First-principles data

| Crystal | Case | Functional | Remark | Result |
|---|---|---|---|---|
| reaction Si(OSiH₃)(OH)₂-OSiH₃ + HF + CH3COOH (aq, Si-O cleavage, SiO₂ cluster model) | with 3 extra water molecules treated explicitly, 1 mol L⁻¹ preassembled etchant, via an associative pathway | ωB97M-V/C-PCM//B3LYP-D4 | this method missed its lab check | ΔG(separated reactants → reactant complex) at 25 °C 31.7 kJ mol⁻¹; first transition-state free energy referenced to the reactants at infinite separation (silicon–fluorine bond formation, 25 °C) 64.1 kJ mol⁻¹; G(first intermediate, adduct) − G(separated reactants) at 25 °C 44.4 kJ mol⁻¹; ΔG(IM2) relative to isolated reactants (adduct, T = 25 °C) 38.1 kJ mol⁻¹; product-complex free energy at 25 °C, referenced to the free reactants 19.8 kJ mol⁻¹ |
| H₃O⁺-assisted hydrolysis of Si(OSiH₃)₂Cl–OSiH₃ (a cluster mimicking SiO₂) at the Si–O bond in water | 1 M etchant, 3 more waters treated explicitly, associative channel | r2SCAN-D4/SMD//B3LYP-D4 | this method missed its lab check; probably too high, as the hydronium must stay beside the bond | ΔG(separated reactants → reactant complex) at 25 °C 41.4 kJ mol⁻¹; first transition-state free energy referenced to the reactants at infinite separation (silicon–oxygen bond formation, 25 °C) 78.3 kJ mol⁻¹; Gibbs free energy change for forming the intermediate adduct from the separated reactants at 25 °C 74.9 kJ mol⁻¹; G_rel of the second TS (Si–O bond rupture with 2 H transfers, 25 °C, isolated reactants = 0) 117.1 kJ mol⁻¹; product-complex free energy at 25 °C, referenced to the free reactants 54.6 kJ mol⁻¹ |
| aqueous cleavage of the Si-O bond of SiF2-O in the ring SiF2O(SiH2O)4 (a cluster model of SiO2) by OH⁻ | 1 M etchant, 3 more waters treated explicitly, associative channel | ωB97M-V/SMD//B3LYP-D4 | this method missed its lab check | ΔG(separated reactants → reactant complex) at 25 °C 34.1 kJ mol⁻¹; Gibbs free energy change for forming the intermediate adduct from the separated reactants at 25 °C -65.5 kJ mol⁻¹; ΔG_TS2 relative to the free reactants (Si-O breaking, T = 25 °C) 0.9 kJ mol⁻¹; product-complex free energy at 25 °C, referenced to the free reactants -51.1 kJ mol⁻¹ |
| reaction of the OH⁻ ion with Si(SiH₃)(SnH₃)(OH)-H (a cluster model of SiGeSn) in water that breaks the Si-H bond | 1 M etchant, 3 more waters treated explicitly, associative channel | PBE0-D3(BJ)/SMD//B3LYP-D4 | this method missed its lab check | ΔG(separated reactants → reactant complex) at 25 °C -19.0 kJ mol⁻¹; first transition-state free energy referenced to the reactants at infinite separation (silicon–oxygen bond formation, 25 °C) 38.7 kJ mol⁻¹; G(first intermediate, adduct) − G(separated reactants) at 25 °C 15.4 kJ mol⁻¹; ΔG_TS2 relative to the free reactants (Si-H breaking, T = 25 °C) 41.9 kJ mol⁻¹; Gibbs free energy change at 25 °C from the separated reactants to the second intermediate, with the bond broken and a new group bonded to the central atom 17.3 kJ mol⁻¹; product-complex free energy at 25 °C, referenced to the free reactants -75.6 kJ mol⁻¹ |